Calculated properties

Within rev-vdW-DF2, a bilayer of H-WSeTe (Se-W-Te from the bottom) on H-WSeTe (Te-W-Se from the bottom) in AbA AcA stacking (registry given bottom first, anions in caps) (remark: not checked against measurements; sensitive to the choice of valence shells) is found to have an energy relative to AbA BaB stacking of 80.98 meV per unit cell and an interlayer spacing between the facing atomic planes of 3.740 Å.
Within RPBE//r²SCAN+rVV10, the reaction SbH3(g) → SbH2* + H* (dissociative adsorption) at the two atoms of the upper terrace's last dimer (bare Si and bare Si) on clean Si(001)-(2×1) surface with rebonded SB step edges (4.73 nm² surface cell) (remark: not checked against measurements; the steps were kept buckled, though a level form with spins is lower in some methods) is found to have a reaction energy (from the separated reactants to the product) of -1.95 eV.